Ba2Ge (space group Pnma)
functional: r2SCAN+rVV10
formation energy from the elements: -0.7 eV per atom